Calculated properties

GGA-PBE run on HfTiN (space group Pmn21, #31), +1.2% uniaxial strain along [010] finished: energy difference ΔE with respect to the unstrained lattice = 0.875 meV per atom, uniaxial stress σ (positive in tension) = 1.700 GPa
GGA-PBE run on zinc blende indium antimonide (space group F-43m, #216), +1% biaxial strain in the (111) plane finished: energy difference ΔE with respect to the unstrained lattice = 1.713 meV per atom, average of the two in-plane principal stresses (tension taken as positive) = 0.753 GPa
PET-OMAD-S (machine-learned potential) run on fluorite-type LaH2 (space group Fm-3m), +1.5% uniaxial strain along [001] finished: energy difference ΔE with respect to the unstrained lattice = -0.727 meV per atom, uniaxial stress σ (positive in tension) = -0.788 GPa
EAM (force field) run on L10 NiFe (space group P4/mmm, #123), -1% biaxial strain in the (001) plane finished: energy difference ΔE with respect to the unstrained lattice = 0.913 meV per atom, average of the two in-plane principal stresses (tension taken as positive) = -1.347 GPa
PET-OMAD-S+D3(BJ) (machine-learned potential) run on ordered SrTi0.5Hf0.5O3 (space group Amm2, #38), -1% biaxial strain in the (001) plane finished: energy difference ΔE with respect to the unstrained lattice = 2.587 meV per atom, average of the two in-plane principal stresses (tension taken as positive) = -3.312 GPa
GGA-PBEsol run on ordered W0.5Mo0.5Se2, 2D form, +0.75% uniaxial strain in its plane, at right angles to a shortest lattice vector finished: energy difference ΔE with respect to the unstrained lattice = 0.585 meV per atom, uniaxial membrane stress (negative in compression) = 0.874 N/m
PET-OMat-S (machine-learned potential) run on magnesite (MgCO3) (space group R-3c), +3.6% uniaxial strain along [11-20], other dimensions held finished: energy difference ΔE with respect to the unstrained lattice = 8.714 meV per atom, uniaxial stress σ (positive in tension) = 7.482 GPa
MACE-MPA-0+D3(BJ) (machine-learned potential) run on 1T-HfS2 (space group P-3m1), +3% biaxial strain in the (0001) plane finished: energy difference ΔE with respect to the unstrained lattice = 20.24 meV per atom, average of the two in-plane principal stresses (tension taken as positive) = 4.673 GPa